Compound & Space group & Case & Functional & Remark & Result \\
\hline
Mg₁₅Bi intermetallic & P6̄m2, hexagonal & magnesium-site lithium (site 2 of 5), substitution level 1/30 & DFT (r2SCAN) & - & average DOS within approximately ±0.4 eV of the Fermi level 0.396 states/eV per atom \\
Ti4C2SbP & P-6m2 & neutral P vacancy, 32-atom cell & DFT (PBEsol) & - & average DOS within approximately ±0.4 eV of the Fermi level 0.540 states/eV per atom \\
Mg₉InSn₂ intermetallic & P4/mmm, tetragonal & neutral tin interstitial, supercell size: 24 atoms & DFT (PBEsol) & doubtful & average DOS within approximately ±0.4 eV of the Fermi level 0.374 states/eV per atom \\
Fe4Co2SnSi & P-4m2 & - & DFT (r2SCAN) & - & average DOS within approximately ±0.4 eV of the Fermi level 0.597 states/eV per atom; spin polarisation in the vicinity of the Fermi level -33.94 %; largest atomic spin magnetic moment 2.888 μ_B \\